First-principles data

La$_{2}$Cu$_{2}$O$_{2}$TeSe [P4mm, No. 99] by r2SCAN shifted to the HSE06 gap -> calculated onset above band gap 0.16 eV, onset of direct absorption at 10 per μm 3.18 eV, direct absorption at 589 nm 0.00 per μm, efficiency of an ideal solar cell 0.5 μm thick by direct absorption 12.1 %
Ba$_{3}$GdTiS$_{6}$ [R$\bar{3}$c, No. 167] by r2SCAN+rVV10 shifted to the HSE06 gap -> calculated onset above band gap 0.12 eV, onset of direct absorption at 10 per μm 2.81 eV, direct absorption at 589 nm 0.00 per μm, efficiency of an ideal solar cell 0.5 μm thick by direct absorption 15.8 %
In$_{2}$S$_{5}$ [C2/c, No. 15] by r2SCAN+rVV10 shifted to the HSE06 gap -> calculated onset above band gap 0.08 eV, onset of direct absorption at 10 per μm 3.02 eV, direct absorption at 589 nm 1.5 per μm, efficiency of an ideal solar cell 0.5 μm thick by direct absorption 21.0 %
SmBi2O4Br [P4/mmm] by r2SCAN shifted to the HSE06 gap (remark: 4f levels left out) -> calculated onset above band gap 0.88 eV, onset of direct absorption at 10 per μm 4.22 eV, direct absorption at 589 nm 0.00 per μm, efficiency of an ideal solar cell 0.5 μm thick by direct absorption 3.2 %
Mn$_{2}$GaCr$_{3}$S$_{8}$ [R$\bar{3}$m, No. 166] by r2SCAN shifted to the HSE06 gap -> calculated onset above band gap 0.46 eV, onset of direct absorption at 10 per μm 2.80 eV, direct absorption at 589 nm 0.59 per μm, efficiency of an ideal solar cell 0.5 μm thick by direct absorption 18.9 %
RbKMg$_{2}$Bi$_{2}$ [P4mm, No. 99] by r2SCAN+rVV10 shifted to the HSE06 gap -> calculated onset above band gap 0.12 eV, onset of direct absorption at 10 per μm 2.23 eV, direct absorption at 589 nm 7.5 per μm, efficiency of an ideal solar cell 0.5 μm thick by direct absorption 26.9 %
GaV3O8 [Cm] by r2SCAN+U shifted to the HSE06 gap -> calculated onset above band gap 0.13 eV, onset of direct absorption at 10 per μm 2.22 eV, direct absorption at 589 nm 5.0 per μm, efficiency of an ideal solar cell 0.5 μm thick by direct absorption 22.0 %
InSiTe [R$\bar{3}$m, No. 166] by r2SCAN+rVV10 shifted to the HSE06 gap -> calculated onset above band gap 1.13 eV, onset of direct absorption at 10 per μm 2.52 eV, direct absorption at 589 nm 1.9 per μm, efficiency of an ideal solar cell 0.5 μm thick by direct absorption 11.4 %
BaMn3Fe3O11 [Cmcm] by r2SCAN+U shifted to the HSE06 gap -> calculated onset above band gap 0.31 eV, onset of direct absorption at 10 per μm 3.40 eV, direct absorption at 589 nm 0.015 per μm, efficiency of an ideal solar cell 0.5 μm thick by direct absorption 13.3 %
MnGaSe$_{3}$ [C2/m, No. 12] by r2SCAN+rVV10 shifted to the HSE06 gap -> calculated onset above band gap 0.19 eV, onset of direct absorption at 10 per μm 0.76 eV, direct absorption at 589 nm 23 per μm, efficiency of an ideal solar cell 0.5 μm thick by direct absorption 12.2 %
SrCu$_{2}$GeS$_{4}$ [Pmn2$_{1}$, No. 31] by r2SCAN shifted to the HSE06 gap -> calculated onset above band gap 0.17 eV, onset of direct absorption at 10 per μm 3.12 eV, direct absorption at 589 nm 0.00 per μm, efficiency of an ideal solar cell 0.5 μm thick by direct absorption 10.5 %
Ba$_{5}$IrBr$_{5}$ [C2/m, No. 12] by r2SCAN+rVV10 shifted to the HSE06 gap -> calculated onset above band gap 0.11 eV, onset of direct absorption at 10 per μm 0.87 eV, direct absorption at 589 nm 9.9 per μm, efficiency of an ideal solar cell 0.5 μm thick by direct absorption 14.6 %